PET-OMAD-S (machine-learned potential) run on 6H-SiC (space group P63mc, No. 186), initial symmetry P63mc, configuration 2 finished: energy relative to the P63mc (form 1) structure = -0.32 meV/atom
rSCAN run on rock-salt ZnS (remark: doubtful: it includes the strain energy of another functional's geometry) finished: energy relative to the P63mc (form 1) structure = 320.7 meV/atom